Computed values

With CCSD(T)//ωB97X-D3(BJ), we obtain for the gas-phase dissociative ionization e⁻ + AlMe2(NHMe) → AlMe2 + NHMe⁺ (rearranged) + 2 e⁻ (remark: not checked against measurements) a thermochemical threshold at 0 K of 10.36 eV.
With r2SCAN ΔSCF on r2SCAN+rVV10 geometries, we obtain for an O atom (in CH3O3S; bonded to S, and to Si of the surface) of the adsorbed product of the step OH* + MeSO3H → O3SMe* + H2O on OH-terminated α-cristobalite SiO2(101) bearing 4.9 single Si–OH groups per square nanometer (adsorbed at an areal density of 0.61/nm²) (remark: its lab check passed, but had no case like this; the product may have lower forms) an EB(O 1s) (adsorbate-free surface E_vac = 0, calibrated to one experimental line) of 539.29 eV, an O 1s relative binding energy (substrate line set to zero) of 1.32 eV, an O 1s initial-state shift vs. the substrate line of 1.39 eV and a screening component of the substrate-referenced oxygen 1s binding-energy shift of -0.07 eV.
With a collision-limit estimate on CCSD(T)//PBE0-D3(BJ), we obtain for the gas-phase reaction Mg(dmp)2 → Mg(dmp) + dmp (dmp: 3-dimethylaminopropyl) (remark: not checked against measurements) a log10 of an upper bound on the high-pressure rate constant in s⁻¹ at 200 °C of -14.9, a log10 of an upper bound on the high-pressure rate constant in s⁻¹ at 300 °C of -8.5 and a log10 of an upper bound on the high-pressure rate constant in s⁻¹ at 400 °C of -4.0.
With r2SCAN+rVV10, we obtain for the reaction Si-H* + Ru(cymene)(chd) → Si-Ru(cymene)(chd·H)* (Ru(cymene)(chd) = (1,3-cyclohexadiene)(p-cymene)ruthenium) on Si(100)-(2×1), with one H on each dimer atom (1.18 nm² cell) (remark: not checked against measurements; the path runs on past a lower product) a reaction energy before product desorption, relative to the separated reactants of -0.65 eV.
With HISS, we obtain for Co_Zr in monoclinic ZrO2 (N↑ − N↓ equivalent to 4 μB at q = -1 and 3 μB at q = -2) (remark: the host also self-traps holes; such barriers missed their lab check, and real ones can be far lower) a Marcus barrier height for hole trapping at the defect with charge -2 of 0.34 eV.
Calculations on the gas-phase dissociation Mo(NtBu)(NMe2)⁺ → Mo(NMe2) + NtBu⁺ (rearranged) with ωB97M-V//ωB97X-D3(BJ) (remark: not checked against measurements; a ground state's spin is unsure) yield a fragmentation energy at 0 K of 4.31 eV.
Calculations on the gas-phase dissociative ionization e⁻ + InMe2(AsH3) → InMe2⁺ + AsH3 + 2 e⁻ with ωB97M-V//ωB97X-D3(BJ) (remark: not checked against measurements) yield a thermochemical threshold at 0 K of 5.97 eV.
Calculations on the bcc Mo(110) / about 10 Å of melt-quenched W5Si3 / bcc Mo(110) junction (the lowest in energy of 3 small samples, listed from the bottom up, close-packed rows parallel) with r2SCAN (remark: this method missed its lab check; a learned potential made the glass; the film is partly ordered; it has moments that may be an artifact) yield a lowest unrelaxed work of separation among the cuts of 4.86 J m-2, a relaxed separation work at the cut weakest under rigid separation of 3.86 J m-2, a W_sep (rigid), lower Mo to W5Si3 of 5.63 J m-2 and a rigid-cut work of separation, W5Si3/upper Mo of 5.51 J m-2.
Calculations on the reaction Ru(EtCp)2* → Ru(cyclo[C(CHCH3)CHCHCHCH])(EtCp)* + H* on Ru(0001) precovered with 1.3 (EtCp) per nm² (1.59 nm² surface supercell) with harmonic transition-state theory on RPBE//rev-vdW-DF2 (remark: any barrier to entering the layer is left out; may be too fast, as any rise to the separated fragments isn't counted) yield a log10 γ (reaction probability per gas-phase collision with the surface, no blocking by the layer, 300 °C) of -21.7.
Calculations on the gas-phase ion-pair formation e⁻ + SbH2(tBu) → SbH2⁻ + tBu⁺ + e⁻ with ωB97M-V//ωB97X-D3(BJ) (remark: not checked against measurements) yield a thermochemical threshold at 0 K of 7.33 eV.
Calculations on the short-circuited Mo/o-Hf0.5Zr0.5O2/Mo heterostructure (polar Pca2_1 phase, all layers (001)-oriented) (monodomain ferroelectric 8 cation layers thick, bcc Mo strained to be commensurate with it, ordered cation sublattice, sharp interfaces, zero of polarization at cubic fluorite) with LDA on r2SCAN+rVV10 geometries (remark: not checked against measurements; the electrode is strained by up to 5.6%) yield an internal electric field along the film normal (positive along the polarization) of 1.4 MV/cm.
Calculations on an Al atom (bonded to 1 H at 1.71 Å and 5 O at 1.82 to 1.92 Å; bonded to the added H; 0.1 Å into the amorphous Al2O3 from the interface) at interstitial H (charge -1; 0.3 Å into the amorphous ZrO2 from the interface) in a stack of non-crystalline ZrO2 layer over a non-crystalline Al2O3 underlayer with r2SCAN ΔSCF on HSE06 geometries (remark: atoms' shifts narrowly missed their lab check; one small model of the interface; the frozen core made Al's shifts 12% off in test molecules) yield an Al 2p binding energy shift relative to the average inside the defect-free amorphous Al2O3 of -1.35 eV.
Calculations on gaseous B(OiPr) (name: isopropoxoboron) with ωB97M-V//ωB97X-D3(BJ) yield a spin multiplicity of the ground state of 1.
Calculations on (cyclopentadienyl)trimethoxohafnium adsorbed on a full inhibitor layer of acetylacetone (enol) (bound by Hacac + NH2* → C5H7O2* + NH3; 3.4 per nm²), less one molecule per cell, on amorphous Si3N4 with 4.3 NH2 and 4.3 NH per nm² (1.16 nm² cell, gas at 10 Pa) with transition-state theory on optB88-vdW//r2SCAN+rVV10 (remark: not checked against measurements; one patch of a glass that a learned potential made; the slab has a lower form; with estimated vibrations) yield a log10(equilibrium coverage) of the molecularly adsorbed species at 250 °C, as a fraction of sites and with reactions neglected of -9.9.
With r2SCAN, we obtain for an O atom (bonded to 2 Ga and 2 Zn; 3.50 Å from the defect) at an O vacancy (charge +2; the missing O was bonded to 1 In, 2 Ga and 1 Zn; nearest metals Ga at 2.2 Å, Ga at 2.2 Å, In at 2.3 Å, Zn at 2.7 Å and In at 3.3 Å) in amorphous InGaZnO4 (remark: such values missed their lab check; a learned potential made the glass) a nuclear quadrupole coupling constant C_Q of ¹⁷O of 3.53 MHz and a quadrupolar asymmetry of 0.38.
Calculations on the gas-phase dissociative ionization e⁻ + MoCl5(SMe) → MoCl5 + SMe⁺ + 2 e⁻ with r2SCAN-D4//ωB97X-D3(BJ) (remark: not checked against measurements) yield a thermochemical threshold at 0 K of 9.91 eV.
Calculations on SiH2Cl(ads) → SiH2(ads) + Cl(ads) on Si-terminated RhSi(011) (MnP type, axes b < a < c) with optB88-vdW//rev-vdW-DF2 (remark: not checked against measurements) yield a surface reaction energy ΔE, each adsorbate in its own cell of -0.20 eV.
With RPBE//rev-vdW-DF2, we obtain for Mo(CO)6 adsorbed on Mo(111) (remark: the same calculation in rev-vdW-DF2 missed its lab check on binding energies) a Gibbs adsorption energy within the harmonic approximation at 200 °C and 10 Pa of -0.32 eV, a Gibbs adsorption energy within the harmonic approximation at 300 °C and 10 Pa of 0.01 eV and a Gibbs adsorption energy within the harmonic approximation at 400 °C and 10 Pa of 0.33 eV.
With rev-vdW-DF2, we obtain for SiBr2Cl2 on Si-terminated HfSi(210) (b < c < a setting) (remark: this method missed its lab check on binding energies) a Gibbs adsorption energy within the harmonic approximation at 200 °C and 10 Pa of 0.46 eV, a Gibbs adsorption energy within the harmonic approximation at 300 °C and 10 Pa of 0.71 eV and a Gibbs adsorption energy within the harmonic approximation at 400 °C and 10 Pa of 0.96 eV.
With a collision-limit estimate on ωB97M-V//PBE0-D3(BJ) with Lindemann falloff, we obtain for the gas-phase reaction Zn(C2H5)(hfac) → Zn(hfac) + C2H5 (hfac: hexafluoroacetylacetonate) (remark: not checked against measurements) a log10 of an upper bound on the rate constant in s⁻¹ at 300 °C, in 100 Pa of N2 of -6.6.
With RPBE on r2SCAN+rVV10 geometries, we obtain for W adatom on free-standing 1H-MoS2 monolayer with a MoS_6 vacancy, one Mo removed with all six nearest S (remark: the same calculation in r2SCAN+rVV10 missed its lab check; includes a lasting relaxation of the sheet; the empty opening is metastable) an ETS (through-sheet penetration, free atom = 0) of -7.55 eV and an energy relative to an adatom on the pristine sheet at the transition state for passing through of -6.25 eV.
With r2SCAN, we obtain for CsCl-type MgRh (remark: not checked against measurements) a percentage Mg s character of the projected density of states at the Fermi level of 14 %, a Mg p contribution to the projected density of states at the Fermi level of 5 %, a percentage Rh s character of the projected density of states at the Fermi level of 8 %, a Rh p contribution to the projected density of states at the Fermi level of 8 % and a Rh d-orbital share of the PDOS at EF of 65 %.
Calculations on Si2Cl6 on the mixed nickel/silicon-terminated NiSi (111) surface with detailed balance with unit sticking on optB88-vdW//rev-vdW-DF2 (remark: the same calculation in rev-vdW-DF2 missed its lab check on binding energies) yield a log10(k_des/s⁻¹) at 200 °C of 10.1, a log10(k_des/s⁻¹) at 300 °C of 11.2 and a log10(k_des/s⁻¹) at 400 °C of 11.9.
With optB88-vdW//rev-vdW-DF2, we obtain for the surface reaction HCl* + O* → OH* + Cl* on the Si-terminated tetragonal MoSi2(112) surface (remark: not checked against measurements) a surface reaction energy ΔE, each adsorbate in its own cell of -1.64 eV.
With r2SCAN-D4//ωB97X-D3(BJ), we obtain for the gas-phase dissociative electron attachment e⁻ + GeMe(CF3) → GeMe + CF3⁻ (remark: not checked against measurements) a thermochemical threshold at 0 K of 1.10 eV.
Calculations on Au on Hf's site in monoclinic HfO2 (P21/c) (charge +1) with r2SCAN yield an O QTAIM charge (single atom, 2.0 Å from the defect centre, lower-valued of 2 site types there) of -1.14 e, a 3-atom average QTAIM charge for the higher-valued of 2 kinds of O site 2.0 Å from the defect centre of -1.04 e, a mean Bader charge on 2 O atoms at 2.1 Å from the defect centre of -1.14 e, an O Bader charge (one atom, 2.8 Å from the defect center) of -1.29 e, a Hf Bader charge (one atom, 3.2 Å from the defect center) of 2.65 e and a mean Bader charge on 3 Hf atoms at 3.4 Å from the defect centre of 2.65 e.
Calculations on B-O cleavage by aqueous H2F3⁻ etchant in a B(OH)2-OSi(OH)3 cluster model of BSG (borosilicate glass) (3 additional explicit water molecules, 1 M etchant, associative mechanism) with LC-ωPBE-D3(BJ)/SMD//B3LYP-D4 (remark: this method missed its lab check; the change with temperature is unreliable) yield a common logarithm of the transition-state theory (TST) rate per bond per second in 1 molar etchant at 80 °C of 4.8.
With optB88-vdW//rev-vdW-DF2, we obtain for the reaction acac* → CH3CCHC(CH3)O* + O* on Al-terminated RuAl(100) (acac: acetylacetonate) (remark: the same calculation in rev-vdW-DF2 missed its lab check) an Ea from the adsorbed reactant of 0.58 eV.
With PBEsol, we obtain for wurtzite AlN with Li on 4.17% of the cation sites and Ta on 4.17% of the cation sites (stress-free, one quasi-random Al44Li2Ta2N48 cell) a κ⊥ (static, perpendicular to c, fixed strain) of 8.75 and an εzz (static, z ∥ c) at constant strain of 11.08.
Calculations on CH3OH(a) → CH2OH(a) + H(a) on CoSi(100)-Co/Si with rev-vdW-DF2 (remark: not checked against measurements) yield a surface reaction energy ΔE, each adsorbate in its own cell of 0.38 eV.
With r2SCAN+rVV10, we obtain for Ir/Ru(2 ML)/Ir(111) with the overlayer pseudomorphic, single adatom (remark: this method missed its lab check on metal adatoms; the added element's arrangement is assumed) a ΔE_ads from the free atom (negative = exothermic) of -6.401 eV.
Calculations on the reaction Si-N + H2O → Si-OH + H-N of one molecule with one Si-N bond in Si4O5N2 with an amorphous structure (for one 1.75 Å bond between the attacked Si (bound to 2 O, 2 N) and the leaving N (bound to 3 Si, at 115° and 129° to the bond), selected for a low-energy transition state) with rev-vdW-DF2 on r2SCAN+rVV10 geometries (remark: not checked against measurements; a learned potential made the glass) yield a pre-reactive complex energy relative to the separated reactants (free molecule and empty glass) of -0.58 eV.